Crystal, System, Theory, Remark, Result
La-substituted wurtzite AlN (16.7% of all cation sites) with substitution limited to every second c-plane cation layer, "Al40La8N48 periodic cell, no epitaxial constraint, relaxed lattice, free of domain walls", DFT (r2SCAN), not checked against measurements, elastic modulus C11 280 GPa; elastic modulus C12 118 GPa; elastic modulus C13 99 GPa; elastic modulus C33 317 GPa; elastic modulus C44 65 GPa
wurtzite Al0.75Sc0.25N with Mg on 12.5% of the cation sites and compensating vacancies on 4.17% of the N sites, "single-domain, fully relaxed Al30Sc12Mg6N46 supercell, one special quasi-random structure", hybrid DFT (HSE06), not checked against measurements, elastic modulus C11 271 GPa; elastic modulus C12 132 GPa; elastic modulus C13 113 GPa; elastic modulus C33 182 GPa; elastic modulus C44 91 GPa
Ga-doped polar orthorhombic Hf0.5Zr0.5O2 (Pca2₁) with Ga on 12.5% of cation sites and charge-compensating vacancies on 3.12% of O sites, "(111) thin film under 0% epitaxial strain, equal biaxial, one Hf14Zr14Ga4O62 SQS supercell, single-domain, Cartesian 1 along the longest lattice vector of the polar cell, 3 along +P with fluorite as the zero of polarization", r2SCAN+rVV10, not checked against measurements, elastic modulus C11 320 GPa; elastic modulus C22 363 GPa; elastic modulus C33 371 GPa; elastic modulus C23 126 GPa; elastic modulus C13 93 GPa; elastic modulus C12 126 GPa
"wz-GaN:Zn,Sn with 16.7% Zn and 16.7% Sn as percentages of all cation sites", "single-domain, fully relaxed Ga32Zn8Sn8N48 supercell, one special quasi-random structure", DFT (PBEsol), "not checked against measurements; the gap is narrow, which makes responses unsure", elastic modulus C11 298 GPa; elastic modulus C12 121 GPa; elastic modulus C13 92 GPa; elastic modulus C33 325 GPa; elastic modulus C44 76 GPa
"wz-AlN:Zn,Ti with 16.7% Zn and 16.7% Ti as percentages of all cation sites", "(0001) thin film under -3% biaxial strain, one quasirandom Al32Zn8Ti8N48 supercell, monodomain state", DFT (PBEsol), not checked against measurements, elastic modulus C11 353 GPa; elastic modulus C12 170 GPa; elastic modulus C13 130 GPa; elastic modulus C33 359 GPa; elastic modulus C44 74 GPa
wurtzite AlN with Mg on 16.7% of the cation sites and Ta on 8.33% of the cation sites, "(0001) film at +2% biaxial strain, one quasi-random Al36Mg8Ta4N48 cell, single domain", DFT (LDA), not checked against measurements, elastic modulus C11 306 GPa; elastic modulus C12 118 GPa; elastic modulus C13 117 GPa; elastic modulus C33 207 GPa; elastic modulus C44 109 GPa
"layered Al-doped Pca2₁ HfO2, Al on 12.5% of cation sites filling adjacent cation planes ⊥ b in turn, with compensating vacancies on 3.12% of O sites", "stress-free Hf28Al4O62 cell, monodomain, 1 = long axis, 3 = polarization direction with fluorite as the nonpolar reference", DFT (LDA), not checked against measurements, elastic modulus C11 379 GPa; elastic modulus C22 379 GPa; elastic modulus C33 360 GPa; elastic modulus C23 128 GPa; elastic modulus C13 120 GPa; elastic modulus C12 152 GPa